DFT results

At the rev-vdW-DF2 level, atomic O adsorbed on Ru(10-15) precovered with 11.8 O per nm² (1.35 nm² cell) (remark: the layer rearranges into a higher form than its reference, and a lower one may exist; the search may have missed a lower arrangement of the layer) shows a closest O(ads)–Ru(surf) contact of 2.03 angstrom.